| compound | symmetry | system | functional | result |
|---|---|---|---|---|
| wurtz-kesterite Ag2ZnSiS4 | - | (010) surface plane | r2SCAN+rVV10 | surface energy 0.41 J/m² |
| ordered In0.2Ga0.8Sb | Imm2 | - | r²SCAN | density 5.55 g/cm³; energy above competing phases 8 meV/atom; cohesive energy 2.88 eV/atom |